Relaxed structures from a DFT study of these cases:
- (cyclopentadienyl)tris(dimethylamido)hafnium adsorbed on β-Si3N4(0001) with 6.0 Cl and 6.0 NH per nm²
- the reaction Cl* + HfCp(NMe2)3 → NMe2* + Hf(C5H5)Cl(NMe2)2 (HfCp(NMe2)3 = (cyclopentadienyl)tris(dimethylamido)hafnium) on β-Si3N4(0001) with 6.0 Cl and 6.0 NH per nm²
- the reaction N-H* + HfCp(NMe2)3 → N-Hf(C5H5)(NMe2)2* + HNMe2 (HfCp(NMe2)3 = (cyclopentadienyl)tris(dimethylamido)hafnium) on β-Si3N4(0001) with 6.0 Cl and 6.0 NH per nm²

They can include metastable forms and reference structures, such as a clean host or a free molecule. Learned potentials proposed many of the starting structures, and made any amorphous part.

A slab (C11Cl9H50HfN63Si45), relaxed in r2SCAN+rVV10 with the first 60 atoms held:
179
Lattice="13.1581 0 0 -6.5791 11.3953 0 0 0 30" pbc="T T F"
H 10.907 0.976 6
H 6.859 1.361 6
H 1.971 1.461 6
H 4.328 4.775 6
H 0.28 5.159 6
H 8.55 5.26 6
H -2.251 8.573 6
H 6.859 8.958 6
H 1.971 9.058 6
H 4.546 1.866 6.36
H -0.657 2.727 6.36
H 9.268 3.005 6.359
H -2.033 5.664 6.36
H 5.922 6.525 6.36
H 2.69 6.803 6.359
H 4.546 9.463 6.36
H -0.657 10.323 6.36
H -3.89 10.602 6.359
N 8.772 0 7.197
Si 10.487 0.212 7.197
Si 7.731 1.378 7.197
Si 1.52 2.207 7.197
N -0.203 2.392 7.197
N 4.609 2.426 7.197
N 8.752 2.779 7.197
N 2.193 3.798 7.197
Si 3.908 4.011 7.197
Si 1.152 5.177 7.197
Si 8.099 6.006 7.197
N -1.97 6.225 7.197
N 6.376 6.19 7.197
N 2.173 6.577 7.197
N -4.386 7.597 7.197
Si -2.672 7.809 7.197
Si 7.731 8.975 7.197
Si 1.52 9.804 7.197
N -0.203 9.989 7.197
N 4.609 10.023 7.197
N -4.406 10.375 7.197
N 4.386 0 8.649
N 10.985 1.02 8.649
N 1.97 1.372 8.649
N 6.782 1.406 8.649
Si 5.059 1.591 8.649
Si -1.152 2.42 8.649
Si 9.251 3.586 8.649
N -2.193 3.798 8.649
N 4.406 4.818 8.649
N 0.203 5.205 8.649
N 8.549 5.171 8.649
Si -1.52 5.39 8.649
Si 5.427 6.218 8.649
Si 2.672 7.384 8.649
N 4.386 7.597 8.649
N -2.173 8.617 8.649
N 1.97 8.969 8.649
N 6.782 9.003 8.649
Si 5.059 9.188 8.649
Si -1.152 10.017 8.649
Si -3.908 11.183 8.649
N 8.772 0 10.104
Si 10.488 0.206 10.098
Si 7.735 1.384 10.099
Si 1.513 2.209 10.098
N -0.214 2.388 10.097
N 4.618 2.418 10.098
N 8.754 2.79 10.098
N 2.193 3.798 10.105
Si 3.91 4.004 10.098
Si 1.157 5.182 10.098
Si 8.092 6.008 10.098
N -1.962 6.217 10.098
N 6.365 6.188 10.097
N 2.176 6.588 10.098
N -4.386 7.597 10.106
Si -2.67 7.802 10.098
Si 7.735 8.981 10.098
Si 1.513 9.806 10.098
N -0.214 9.986 10.098
N 4.618 10.016 10.098
N -4.404 10.387 10.098
N 10.968 1.025 11.55
N 1.984 1.385 11.55
N 4.39 4.825 11.549
N 8.563 5.182 11.55
N -2.189 8.622 11.55
N 4.386 0 11.65
N 6.785 1.39 11.552
Si 5.069 1.588 11.559
Si -1.16 2.412 11.557
Si 9.248 3.596 11.558
N -2.193 3.797 11.647
N 0.207 5.186 11.551
Si -1.51 5.384 11.556
Si 5.419 6.213 11.556
Si 2.669 7.395 11.558
N 4.385 7.598 11.648
N 1.982 8.98 11.551
N 6.786 8.988 11.551
Si 5.069 9.186 11.559
Si -1.16 10.01 11.558
Si -3.909 11.194 11.558
N -0.14 2.393 12.921
N 4.578 2.482 12.924
N 8.72 2.725 12.923
N 6.441 6.196 12.918
N -2.001 6.276 12.92
N 2.139 6.524 12.923
N -0.142 9.988 12.923
N 4.579 10.079 12.923
N -4.436 10.323 12.924
Si 10.464 0.223 12.994
Si 7.734 1.356 12.994
Si 1.538 2.223 12.991
Si 3.888 4.022 12.992
Si 1.155 5.154 12.993
Si 8.118 6.021 12.992
Si -2.691 7.815 12.99
Si 7.738 8.953 12.991
Si 1.537 9.819 12.993
N 8.771 0 13.059
N 2.195 3.8 13.066
N -4.384 7.597 13.059
H 4.583 1.957 13.79
H -0.601 2.647 13.786
H 9.18 2.986 13.786
H -2.007 5.747 13.783
H 5.983 6.459 13.782
H 2.598 6.787 13.786
H 4.571 9.549 13.786
H -0.597 10.26 13.785
H -3.966 10.576 13.784
Cl 10.963 1.102 14.793
Cl 2.043 1.35 14.797
Cl 6.722 1.351 14.798
Cl 4.402 4.917 14.783
Cl 0.139 5.148 14.798
Cl 8.625 5.149 14.797
Cl -2.19 8.691 14.793
Cl 2.048 8.946 14.797
Cl 6.728 8.945 14.8
H 4.247 2.27 16.502
H 2.344 3.875 16.636
H 6.631 11.179 16.716
H 0.022 2.461 16.783
H -4.247 10.592 16.857
H -2.656 9.977 17.314
C -0.181 0.391 17.577
C -0.214 1.805 17.608
C 4.203 2.168 17.598
C -3.703 10.062 17.643
C 2.45 3.773 17.726
H -4.108 9.038 17.696
H 4.52 1.158 17.863
H 4.937 2.877 18.008
N 2.871 2.438 18.105
H 3.186 4.524 18.051
H 1.494 4.033 18.184
C -0.571 2.206 18.914
N -3.787 10.759 18.908
C 6.055 11.313 18.867
Hf 1.728 1.089 19.124
H 5.998 10.276 19.165
H -0.671 3.222 19.266
H -1.97 9.966 19.631
C 12.397 1.039 19.693
C -3.026 10.063 19.924
H -3.407 9.044 20.091
H 12.118 1.016 20.735
H 3.391 3.194 20.714
H -3.065 10.605 20.869
N 2.142 1.55 21.062
C 2.94 2.657 21.548
H -5.595 11.347 21.797
H 2.337 3.369 22.132
C 1.549 0.815 22.159
H 3.748 2.305 22.208
H 2.321 0.432 22.844
H 0.866 1.438 22.758

A slab (C2Cl8H33N61Si45), relaxed in r2SCAN+rVV10 with the first 60 atoms held:
149
Lattice="13.1581 0 0 -6.5791 11.3953 0 0 0 30" pbc="T T F"
H 10.907 0.976 6
H 6.859 1.361 6
H 1.971 1.461 6
H 4.328 4.775 6
H 0.28 5.159 6
H 8.55 5.26 6
H -2.251 8.573 6
H 6.859 8.958 6
H 1.971 9.058 6
H 4.546 1.866 6.36
H -0.657 2.727 6.36
H 9.268 3.005 6.359
H -2.033 5.664 6.36
H 5.922 6.525 6.36
H 2.69 6.803 6.359
H 4.546 9.463 6.36
H -0.657 10.323 6.36
H -3.89 10.602 6.359
N 8.772 0 7.197
Si 10.487 0.212 7.197
Si 7.731 1.378 7.197
Si 1.52 2.207 7.197
N -0.203 2.392 7.197
N 4.609 2.426 7.197
N 8.752 2.779 7.197
N 2.193 3.798 7.197
Si 3.908 4.011 7.197
Si 1.152 5.177 7.197
Si 8.099 6.006 7.197
N -1.97 6.225 7.197
N 6.376 6.19 7.197
N 2.173 6.577 7.197
N -4.386 7.597 7.197
Si -2.672 7.809 7.197
Si 7.731 8.975 7.197
Si 1.52 9.804 7.197
N -0.203 9.989 7.197
N 4.609 10.023 7.197
N -4.406 10.375 7.197
N 4.386 0 8.649
N 10.985 1.02 8.649
N 1.97 1.372 8.649
N 6.782 1.406 8.649
Si 5.059 1.591 8.649
Si -1.152 2.42 8.649
Si 9.251 3.586 8.649
N -2.193 3.798 8.649
N 4.406 4.818 8.649
N 0.203 5.205 8.649
N 8.549 5.171 8.649
Si -1.52 5.39 8.649
Si 5.427 6.218 8.649
Si 2.672 7.384 8.649
N 4.386 7.597 8.649
N -2.173 8.617 8.649
N 1.97 8.969 8.649
N 6.782 9.003 8.649
Si 5.059 9.188 8.649
Si -1.152 10.017 8.649
Si -3.908 11.183 8.649
N 8.774 0.002 10.103
Si 10.49 0.205 10.098
Si 7.739 1.387 10.096
Si 1.511 2.207 10.098
N -0.216 2.39 10.1
N 4.62 2.42 10.1
N 8.754 2.794 10.104
N 2.192 3.796 10.102
Si 3.908 4.005 10.096
Si 1.155 5.178 10.095
Si 8.092 6.001 10.114
N -1.964 6.217 10.097
N 6.364 6.184 10.097
N 2.175 6.584 10.094
N -4.386 7.594 10.107
Si -2.673 7.802 10.093
Si 7.737 8.976 10.098
Si 1.516 9.808 10.094
N -0.211 9.989 10.092
N 4.623 10.015 10.101
N -4.403 10.385 10.097
N 1.983 1.379 11.549
N 6.788 1.387 11.549
N 4.381 4.83 11.546
N 0.199 5.176 11.543
N -2.192 8.633 11.536
N 1.998 8.978 11.539
Si -1.155 10.015 11.549
N 10.968 1.026 11.55
Si 5.072 1.595 11.564
Si -1.167 2.417 11.558
Si 9.23 3.609 11.572
N 8.554 5.19 11.572
Si -1.517 5.386 11.556
Si 5.428 6.209 11.561
Si 2.674 7.389 11.551
N 6.792 8.972 11.553
Si 5.076 9.178 11.559
Si -3.909 11.188 11.558
N 4.388 0.006 11.659
N 10.954 3.799 11.663
N 4.389 7.593 11.651
N -0.149 2.382 12.924
N 4.599 2.505 12.933
N 8.7 2.724 12.941
N 6.436 6.174 12.927
N -1.974 6.298 12.921
N 2.124 6.524 12.912
N -0.123 9.978 12.9
N 4.597 10.077 12.926
N -4.442 10.314 12.92
Si 10.477 0.215 12.989
Si 7.737 1.332 12.987
Si 1.529 2.215 12.987
N 2.18 3.791 13.044
Si 3.868 4.03 12.983
Si 1.148 5.15 12.98
Si -2.688 7.83 12.976
Si 7.746 8.93 12.994
Si 1.552 9.809 12.98
Si 8.124 5.99 13.079
N -4.367 7.584 13.087
N 2.208 11.386 13.053
H 4.55 1.96 13.785
H -0.603 2.65 13.788
H 9.2 2.973 13.786
H -1.925 5.78 13.788
H 5.969 6.466 13.776
H 2.582 6.784 13.776
H 4.602 9.551 13.791
H -0.571 10.268 13.759
H -3.971 10.567 13.779
H 6.835 3.935 14.466
N 8.462 5.263 14.587
Cl -2.16 8.792 14.749
Cl 10.959 1.103 14.801
Cl 6.667 1.18 14.765
Cl 2.055 1.348 14.791
Cl 4.275 4.96 14.792
Cl 0.15 5.136 14.799
Cl 2.06 8.94 14.789
Cl 6.728 8.929 14.802
C 7.554 4.304 15.189
H -3.204 6.595 15.285
H 8.102 3.446 15.596
C 9.452 5.676 15.564
H 10.205 4.893 15.736
H 7.004 4.763 16.02
H 8.964 5.872 16.526

A slab (C2Cl8H33N61Si45), relaxed in r2SCAN+rVV10 with the first 60 atoms held:
149
Lattice="13.1581 0 0 -6.5791 11.3953 0 0 0 30" pbc="T T F"
H 10.907 0.976 6
H 6.859 1.361 6
H 1.971 1.461 6
H 4.328 4.775 6
H 0.28 5.159 6
H 8.55 5.26 6
H -2.251 8.573 6
H 6.859 8.958 6
H 1.971 9.058 6
H 4.546 1.866 6.36
H -0.657 2.727 6.36
H 9.268 3.005 6.359
H -2.033 5.664 6.36
H 5.922 6.525 6.36
H 2.69 6.803 6.359
H 4.546 9.463 6.36
H -0.657 10.323 6.36
H -3.89 10.602 6.359
N 8.772 0 7.197
Si 10.487 0.212 7.197
Si 7.731 1.378 7.197
Si 1.52 2.207 7.197
N -0.203 2.392 7.197
N 4.609 2.426 7.197
N 8.752 2.779 7.197
N 2.193 3.798 7.197
Si 3.908 4.011 7.197
Si 1.152 5.177 7.197
Si 8.099 6.006 7.197
N -1.97 6.225 7.197
N 6.376 6.19 7.197
N 2.173 6.577 7.197
N -4.386 7.597 7.197
Si -2.672 7.809 7.197
Si 7.731 8.975 7.197
Si 1.52 9.804 7.197
N -0.203 9.989 7.197
N 4.609 10.023 7.197
N -4.406 10.375 7.197
N 4.386 0 8.649
N 10.985 1.02 8.649
N 1.97 1.372 8.649
N 6.782 1.406 8.649
Si 5.059 1.591 8.649
Si -1.152 2.42 8.649
Si 9.251 3.586 8.649
N -2.193 3.798 8.649
N 4.406 4.818 8.649
N 0.203 5.205 8.649
N 8.549 5.171 8.649
Si -1.52 5.39 8.649
Si 5.427 6.218 8.649
Si 2.672 7.384 8.649
N 4.386 7.597 8.649
N -2.173 8.617 8.649
N 1.97 8.969 8.649
N 6.782 9.003 8.649
Si 5.059 9.188 8.649
Si -1.152 10.017 8.649
Si -3.908 11.183 8.649
N 8.774 0.002 10.104
Si 10.49 0.205 10.098
Si 7.738 1.387 10.096
Si 1.511 2.208 10.098
N -0.216 2.39 10.1
N 4.62 2.42 10.1
N 8.754 2.794 10.104
N 2.192 3.796 10.101
Si 3.908 4.005 10.096
Si 1.156 5.178 10.095
Si 8.092 6.001 10.114
N -1.965 6.217 10.097
N 6.364 6.184 10.097
N 2.175 6.583 10.094
N 8.772 7.594 10.107
Si -2.673 7.802 10.093
Si 7.737 8.976 10.098
Si 1.516 9.808 10.094
N -0.211 9.99 10.092
N 4.622 10.015 10.101
N -4.402 10.385 10.097
N 10.968 1.027 11.55
N 1.983 1.379 11.549
N 6.788 1.387 11.549
N 4.381 4.83 11.546
N 0.198 5.176 11.543
N -2.191 8.633 11.536
N 1.998 8.978 11.539
Si -1.155 10.015 11.549
Si 5.072 1.595 11.563
Si -1.167 2.417 11.557
Si 9.23 3.609 11.572
N 8.554 5.19 11.572
Si -1.517 5.386 11.555
Si 5.428 6.209 11.561
Si 2.674 7.389 11.551
N 6.791 8.973 11.553
Si 5.076 9.178 11.559
Si -3.909 11.188 11.558
N 4.388 0.006 11.66
N 10.954 3.799 11.662
N 4.389 7.593 11.652
N -0.149 2.382 12.924
N 4.599 2.505 12.933
N 8.699 2.724 12.941
N 6.437 6.175 12.927
N -1.974 6.299 12.92
N 2.124 6.524 12.912
N -0.123 9.978 12.9
N 4.597 10.077 12.926
N -4.443 10.314 12.92
Si 10.477 0.216 12.989
Si 7.737 1.332 12.987
Si 1.528 2.215 12.987
N 2.18 3.791 13.044
Si 3.868 4.03 12.983
Si 1.147 5.149 12.98
Si -2.687 7.831 12.976
Si 7.746 8.93 12.993
Si 1.552 9.809 12.98
Si 8.125 5.99 13.079
N -4.367 7.584 13.087
N 2.208 11.386 13.052
H 4.55 1.96 13.785
H -0.603 2.651 13.787
H 9.192 2.981 13.787
H -1.925 5.779 13.787
H 5.969 6.466 13.776
H 2.581 6.784 13.776
H 4.601 9.551 13.79
H -0.571 10.268 13.759
H -3.971 10.566 13.779
H 6.835 3.934 14.464
N 8.466 5.261 14.585
Cl -2.16 8.793 14.749
Cl 10.959 1.103 14.801
Cl 6.667 1.181 14.765
Cl 2.055 1.348 14.791
Cl 4.274 4.96 14.791
Cl 0.148 5.135 14.798
Cl 2.06 8.94 14.789
Cl 6.728 8.928 14.802
C 7.552 4.307 15.188
H -3.196 6.59 15.279
H 8.096 3.451 15.605
C 9.443 5.685 15.57
H 10.183 4.897 15.773
H 6.999 4.773 16.014
H 8.941 5.91 16.519

A slab (C9Cl9H43HfN62Si45), relaxed in r2SCAN+rVV10 with the first 60 atoms held:
169
Lattice="13.1581 0 0 -6.5791 11.3953 0 0 0 30" pbc="T T F"
H 10.907 0.976 6
H 6.859 1.361 6
H 1.971 1.461 6
H 4.328 4.775 6
H 0.28 5.159 6
H 8.55 5.26 6
H -2.251 8.573 6
H 6.859 8.958 6
H 1.971 9.058 6
H 4.546 1.866 6.36
H -0.657 2.727 6.36
H 9.269 3.005 6.359
H -2.033 5.664 6.36
H 5.922 6.525 6.36
H 2.689 6.803 6.359
H 4.546 9.463 6.36
H -0.657 10.323 6.36
H -3.89 10.602 6.359
N 8.772 0 7.197
Si 10.487 0.212 7.197
Si 7.731 1.379 7.197
Si 1.52 2.207 7.197
N -0.203 2.392 7.197
N 4.609 2.426 7.197
N 8.752 2.779 7.197
N 2.193 3.798 7.197
Si 3.908 4.011 7.197
Si 1.152 5.177 7.197
Si 8.099 6.006 7.197
N -1.97 6.225 7.197
N 6.376 6.191 7.197
N 2.173 6.577 7.197
N -4.386 7.597 7.197
Si -2.672 7.809 7.197
Si 7.731 8.975 7.197
Si 1.52 9.804 7.197
N -0.203 9.989 7.197
N 4.609 10.023 7.197
N -4.406 10.375 7.197
N 4.386 0 8.649
N 10.985 1.02 8.649
N 1.97 1.372 8.649
N 6.783 1.406 8.649
Si 5.059 1.591 8.649
Si -1.152 2.42 8.649
Si 9.251 3.586 8.649
N -2.193 3.799 8.649
N 4.406 4.818 8.649
N 0.203 5.205 8.649
N 8.549 5.171 8.649
Si -1.52 5.389 8.649
Si 5.427 6.218 8.649
Si 2.672 7.384 8.649
N 4.386 7.597 8.649
N -2.173 8.617 8.649
N 1.97 8.969 8.649
N 6.782 9.003 8.649
Si 5.059 9.188 8.649
Si -1.152 10.017 8.649
Si -3.908 11.183 8.649
N 8.778 0.001 10.112
Si 10.505 0.191 10.101
Si 7.744 1.385 10.096
Si 1.51 2.212 10.093
N -0.215 2.393 10.098
N 4.622 2.417 10.096
N 8.755 2.797 10.101
N 2.194 3.8 10.107
Si 3.912 4.003 10.094
Si 1.157 5.184 10.096
Si 8.092 6.011 10.098
N -1.964 6.218 10.098
N 6.369 6.185 10.094
N 2.172 6.587 10.093
N -4.391 7.603 10.115
Si -2.673 7.805 10.098
Si 7.72 8.986 10.104
Si 1.517 9.809 10.089
N -0.211 9.986 10.093
N 4.62 10.004 10.109
N -4.404 10.387 10.097
N 1.986 1.386 11.543
N 4.402 4.82 11.543
Si 5.417 6.223 11.547
Si 2.681 7.394 11.546
N 1.978 8.974 11.537
Si -3.899 11.2 11.546
N 10.972 1.022 11.553
N 6.8 1.391 11.553
Si 5.083 1.584 11.55
Si -1.164 2.407 11.558
Si 9.251 3.603 11.56
N 0.209 5.202 11.554
N 8.559 5.19 11.558
Si -1.509 5.39 11.559
N 4.384 7.589 11.621
N -2.185 8.622 11.553
N 6.772 9.002 11.56
Si 5.032 9.208 11.649
Si -1.151 10.008 11.552
N -2.183 11.394 11.642
N -2.189 3.802 11.655
N -0.131 2.405 12.918
N 4.576 2.47 12.91
N 8.725 2.738 12.93
N 6.432 6.218 12.921
N -2.008 6.281 12.926
N 2.162 6.523 12.919
N -0.12 9.999 12.91
N -4.419 10.334 12.916
Si 10.517 0.11 12.963
Si 7.756 1.361 12.991
Si 1.546 2.231 12.978
Si 3.895 4.009 12.972
Si 1.168 5.163 12.986
Si 8.107 6.035 12.994
Si -2.693 7.823 12.995
Si 7.742 8.977 12.965
Si 1.563 9.838 12.958
N 4.54 9.986 13.04
N 8.796 0.007 13.104
N 2.2 3.805 13.058
N -4.391 7.613 13.081
H 2.708 6.717 13.749
H 4.571 1.944 13.773
H -0.57 2.737 13.767
H 9.209 2.981 13.784
H -2.027 5.746 13.784
H 5.971 6.52 13.771
H -0.564 10.305 13.766
H -3.932 10.568 13.771
Cl 11.05 1.083 14.776
Cl 2.097 1.362 14.779
Cl 6.708 1.37 14.784
Cl 4.418 4.866 14.774
Cl 0.155 5.157 14.8
Cl 8.608 5.161 14.807
Cl -2.174 8.711 14.794
Cl 1.949 8.871 14.783
Cl 6.814 9.028 14.851
H 2.102 11.379 16.035
H -0.033 0.375 16.214
Hf 4.362 9.717 16.249
H 5.766 6.194 16.604
H 2.303 7.247 16.767
N 4.363 7.773 16.807
H 3.406 5.908 17.033
C 2.596 11.167 16.974
H 6.468 7.737 17.095
C 0.092 0.01 17.231
C 5.598 7.095 17.204
C 3.234 6.966 17.254
H -5.434 11.115 17.346
H 10.102 1.728 17.495
H 1.751 9.164 17.524
N 5.802 10.275 17.505
C 9.785 0.744 17.811
C 2.391 9.996 17.776
H -0.114 0.84 17.921
H 5.541 6.781 18.254
H 3.094 7.061 18.341
C 6.044 9.764 18.838
H 7.085 9.431 18.943
C 9.923 0.208 19.094
H 5.379 8.935 19.068
C 2.864 10.287 19.074
H 5.863 10.551 19.58
H 10.384 0.7 19.939
H 2.87 9.596 19.906

A slab (C9Cl9H43HfN62Si45), relaxed in r2SCAN+rVV10 with the first 60 atoms held:
169
Lattice="13.1581 0 0 -6.5791 11.3953 0 0 0 30" pbc="T T F"
H 10.907 0.976 6
H 6.859 1.361 6
H 1.971 1.461 6
H 4.328 4.775 6
H 0.28 5.159 6
H 8.55 5.26 6
H -2.251 8.573 6
H 6.859 8.958 6
H 1.971 9.058 6
H 4.546 1.866 6.36
H -0.657 2.727 6.36
H 9.269 3.005 6.359
H -2.033 5.664 6.36
H 5.922 6.525 6.36
H 2.689 6.803 6.359
H 4.546 9.463 6.36
H -0.657 10.323 6.36
H -3.89 10.602 6.359
N 8.772 0 7.197
Si 10.487 0.212 7.197
Si 7.731 1.379 7.197
Si 1.52 2.207 7.197
N -0.203 2.392 7.197
N 4.609 2.426 7.197
N 8.752 2.779 7.197
N 2.193 3.798 7.197
Si 3.908 4.011 7.197
Si 1.152 5.177 7.197
Si 8.099 6.006 7.197
N -1.97 6.225 7.197
N 6.376 6.191 7.197
N 2.173 6.577 7.197
N -4.386 7.597 7.197
Si -2.672 7.809 7.197
Si 7.731 8.975 7.197
Si 1.52 9.804 7.197
N -0.203 9.989 7.197
N 4.609 10.023 7.197
N -4.406 10.375 7.197
N 4.386 0 8.649
N 10.985 1.02 8.649
N 1.97 1.372 8.649
N 6.783 1.406 8.649
Si 5.059 1.591 8.649
Si -1.152 2.42 8.649
Si 9.251 3.586 8.649
N -2.193 3.799 8.649
N 4.406 4.818 8.649
N 0.203 5.205 8.649
N 8.549 5.171 8.649
Si -1.52 5.389 8.649
Si 5.427 6.218 8.649
Si 2.672 7.384 8.649
N 4.386 7.597 8.649
N -2.173 8.617 8.649
N 1.97 8.969 8.649
N 6.782 9.003 8.649
Si 5.059 9.188 8.649
Si -1.152 10.017 8.649
Si -3.908 11.183 8.649
Si 10.501 0.191 10.095
Si 7.741 1.381 10.096
Si 1.508 2.211 10.095
N -0.219 2.391 10.101
N 4.62 2.42 10.098
N 8.752 2.793 10.099
N 2.193 3.799 10.111
Si 3.912 4.005 10.098
Si 1.159 5.186 10.096
Si 8.091 6.01 10.096
N -1.961 6.219 10.098
N 6.367 6.179 10.095
N 2.173 6.589 10.096
N -4.388 7.599 10.108
Si -2.673 7.805 10.096
Si 7.723 8.983 10.106
Si 1.515 9.804 10.1
N -0.213 9.99 10.093
N 4.627 10.01 10.098
N -4.405 10.387 10.096
N 2.197 11.394 10.116
N 1.974 1.381 11.55
Si 2.687 7.402 11.549
N -2.184 8.626 11.548
Si -1.158 10.018 11.548
N 4.385 0.005 11.641
N 10.945 1.044 11.551
N 6.791 1.385 11.551
Si 5.074 1.588 11.554
Si -1.172 2.413 11.557
Si 9.244 3.599 11.558
N 4.396 4.82 11.553
N 0.209 5.194 11.554
N 8.559 5.185 11.554
Si -1.509 5.392 11.557
Si 5.416 6.223 11.55
N 4.39 7.596 11.614
N 1.969 8.974 11.554
N 6.786 8.991 11.562
Si 5.054 9.214 11.629
Si -3.908 11.192 11.55
N -2.195 3.806 11.661
Si 10.478 0.072 12.906
N -0.148 2.395 12.928
N 4.574 2.476 12.92
N 8.702 2.736 12.925
N 6.431 6.2 12.925
N -2 6.286 12.922
N 2.172 6.519 12.916
N -0.136 10.023 12.906
N -4.417 10.321 12.919
Si 7.746 1.348 12.987
Si 1.533 2.225 12.98
Si 3.89 4.018 12.99
Si 1.172 5.168 12.982
Si 8.109 6.034 12.986
Si -2.696 7.824 12.985
Si 7.733 8.967 12.996
Si 1.541 9.807 13.004
N 4.563 10.007 12.993
N 2.191 3.798 13.08
N -4.385 7.603 13.067
N 2.205 11.391 13.121
H -0.568 2.809 13.75
H 4.55 1.937 13.776
H 9.151 3.013 13.787
H -2.044 5.746 13.776
H 5.987 6.556 13.762
H 2.657 6.771 13.768
H -0.599 10.27 13.77
H -3.924 10.556 13.77
Cl 2.054 1.323 14.785
Cl 6.705 1.348 14.794
Cl 10.93 1.314 14.842
Cl 4.399 4.884 14.805
Cl 0.144 5.194 14.791
Cl 8.637 5.154 14.804
Cl -2.18 8.706 14.795
Cl 1.871 8.873 14.815
Cl 6.783 8.971 14.826
H 4.337 9.569 15.892
H 0.846 2.93 16.603
H -0.877 3.243 16.807
C 4.287 9.919 16.914
H 8.355 1.475 17.083
H 2.139 10.457 17.128
H 8.172 3.215 17.212
Hf 11.163 0.969 17.337
C 0.027 2.889 17.325
H 6.39 9.757 17.602
C 3.124 10.402 17.567
C 8.559 2.33 17.733
H 1.892 1.068 17.803
N -0.155 1.536 17.848
C 5.366 10.021 17.817
N 9.981 2.462 18.002
H 0.231 3.608 18.129
H 9.954 4.536 18.373
C 1.044 1.062 18.497
H 7.979 2.201 18.659
H 0.911 0.047 18.866
C 10.249 3.597 18.86
C 3.486 10.811 18.872
C 4.879 10.588 19.022
H -1.851 3.657 19.109
H 1.31 1.707 19.345
H 2.825 11.231 19.616
H 9.683 3.524 19.799
H 5.459 10.807 19.905
